Calculated properties

LDA run on superlattice of alternating (001) layers of rock-salt MgO and BeO, alternating 1 and 1 cation layers, zero stress, space group P21, pseudocubic axes with a ≤ b (remark: not checked against measurements; the rock-salt cell is probably only metastable) finished: mean polar off-centring of magnesium along the a axis = 0.000 Å, average b-axis polar displacement of magnesium atoms = 0.153 Å, c component of the average Mg polar displacement = 0.000 Å, formal-charge ionic polarization = 57.3 μC/cm²
LDA on r²SCAN+rVV10 geometries run on (111)-oriented polar orthorhombic Hf0.5Zr0.5O2 (space group Pca2_1) between short-circuited (0001)-oriented ruthenium electrodes, 6 cation planes thick, ordered alloy, hcp Ru strained to fit the film, abrupt single-domain model, polarization counted from cubic fluorite, with 1 O added for each outermost cation at its top interface, polarized toward the top interface (remark: not checked against measurements) finished: ΔΦBn (top interface, vs. stoichiometric interface) = 0.54 eV
r²SCAN+rVV10 run on initially pristine α-MoO3(010) with HF adsorbed at 10.8 nm⁻², 1.29 nm^2 surface supercell (remark: a rebuilt layer, which a real surface needn't reach; from a provisional projection; the slab may be too thin) finished: baseline mean ICOHP per surviving Mo–O back bond, prior to modification, surface Mo that goes on to bond 1 added F = -6.53 eV, back-bond strength as mean ICOHP after modification, intact Mo–O bonds of surface Mo bonded to 1 added F = -7.12 eV
r²SCAN+rVV10 run on polar Pca2₁ orthorhombic ZrO2, (001)-oriented film, +2% biaxial strain (remark: not checked against measurements) finished: lattice parameter a = 5.376 Å, unit-cell dimension along the b axis = 5.162 Å, c = 5.025 Å
r²SCAN ΔSCF run on glassy InGaZnO4, O atom (of a hydroxyl; neighbours Ga at 1.83 Å (which has 4 O), Zn at 1.97 Å (4 O); H at 1.003 Å; 1.0 Å from the defect) at interstitial H (charge -1; as a hydroxyl; nearest metals Zn at 2.4 Å, Ga at 2.5 Å, Ga at 2.5 Å, In at 2.7 Å and Zn at 3.2 Å) (remark: a learned potential made the glass; metals trap two of the electrons, and in HSE06 such forms are almost never as stable as charge +1; includes a lasting rearrangement of the glass; without the cell's charged background, about 0.2 eV higher per unit of positive charge) finished: XPS chemical shift ΔEb of the O 1s level relative to its mean in the defect-free film = 1.03 eV
r²SCAN+rVV10 run on a-SiO2 with an OH site density of 4.1 sites/nm², reaction O-H* + RuCp2 → O-Ru(C5H5)* + CpH (RuCp2 = bis(cyclopentadienyl)ruthenium), simulation cell cross-section 1.45 nm² (remark: not checked against measurements; includes a surface proton's move; one patch of a glass that a learned potential made; the reference surface relaxed to a lower form; the slab has a lower form) finished: energy of the adsorbed products relative to the separated reactants = 0.50 eV, ΔE, separated reactants → separated products = 1.61 eV, energy of desorption of the volatile product = 1.11 eV
HSE run on α-Al2O3 [R-3c], interstitial Mg (remark: a lower state may be missing; a charge may not be stable; the host's gap may be too narrow; this method missed its lab check) finished: double donor level (2+/1+) above Ev = 7.70 eV, double donor level (2+/1+) below Ec = 0.41 eV, donor level (1+/0) above Ev = 7.80 eV, donor ionization energy (1+/0) = 0.31 eV
transition-state theory on r²SCAN+rVV10 run on Si28B6P4O75 model of BPSG with three B and two P for every 14 Si, reaction B-O + H2O → B-OH + H-O of one molecule with one B-O bond, for cleavage of an individual 1.37 Å B–O bond chosen for a low-lying transition state, target B bearing 3 O, departing O shared by 1 B and 1 Si, bridging angle 123° (remark: not checked against measurements; the glass is a bond-switching model; may be several orders of magnitude too high; no tunnelling or back reaction) finished: common logarithm of the rate constant in s⁻¹ at T = 25 °C, given a molecule neighboring the bond = -4.3, log10 per-bond rate (s⁻¹, equilibrated with 1 bar of gas, 25 °C) = -4.3
r²SCAN+rVV10 run on Ce-doped tetragonal HfO2 (P42/nmc) with 12.5% of the cation sites substituted, on a (001) polar-phase template at 0% epitaxial strain, in its own energetically favored orientation, one Hf28Ce4O64 quasirandom configuration (remark: the tetragonal cell is distorted, and is tetragonal only on average) finished: mean Z* of Ce = 5.36 e, mean Z* of Hf = 5.28 e, mean Z* of O = -2.65 e
optB88-vdW//rev-vdW-DF2 run on SiF2 on the mixed silicon/titanium-terminated Ti5Si3 (0001) surface (remark: the same calculation in rev-vdW-DF2 missed its lab check; the program warned about an electronic state) finished: adsorption energy (negative values indicate binding) = -2.66 eV, formation energy taking HF(g), SiH4(g) and H2(g) as reference states = -3.85 eV
PBEsol in Quantum ESPRESSO on r²SCAN+rVV10 geometries run on Pd(111)/wz-ZnO(0001)/Pd(111) heterostructure under short-circuit conditions, tFE = 8 cation layers, Pd (FCC) strained to match the FE, single domain, abrupt metal/FE interfaces (remark: not checked against measurements; sensitive to spin; a band edge is near the Fermi level in r2SCAN+rVV10, so carriers may spill into the film) finished: Ez in the film (+z along the out-of-plane polarization) = 0.9 MV/cm
r²SCAN run on polar o-Hf0.5Zr0.5O2 with 6.25% of the cations replaced by Ga and 1.56% of the O sites left vacant as compensation, film orientation (111), biaxial strain 0%, alloy model: one Hf15Zr15Ga2O63 SQS, domain state: single, tensor axes: 1 = long axis, 3 = P direction from the fluorite reference (remark: not checked against measurements) finished: C11 = 315 GPa, C22 = 387 GPa, C33 = 395 GPa, C23 = 131 GPa, C13 = 96 GPa, C12 = 123 GPa